compound & case & functional & remark & result \\
\hline
single Ag atom adsorbed on a free-standing 1H-MoS$_2$ monolayer containing one substitutional Nb at one Mo site & at the top of the penetration barrier & r²SCAN+rVV10 & - & out-of-plane distance from the centre plane of the sheet 0.00 Å; Ag Bader charge 0.14 e; Ag magnetic moment (Hirshfeld) 0.00 Bohr magnetons; total magnetization 0 Bohr magnetons; shortest silver–sulfur distance 2.36 Å; shortest silver–molybdenum distance 2.44 Å \\
one Ni atom on a free-standing trigonal-prismatic (1H) MoSe$_2$ monolayer with two adjacent Se top-bottom pairs missing & at its landing site & r²SCAN+rVV10 & this method missed its lab check & out-of-plane distance from the centre plane of the sheet 1.14 Å \\
lone W atom on a substrate-free pristine 1T-TiS$_2$ single layer & at its landing site & r²SCAN+rVV10 & this method missed its lab check & out-of-plane distance from the centre plane of the sheet 2.06 Å \\
single lithium atom on free-standing graphene with a divacancy whose 4 rim atoms alternate N, O, N, ... & at its landing site & r²SCAN+rVV10 & this method missed its lab check & out-of-plane distance from the centre plane of the sheet 0.01 Å \\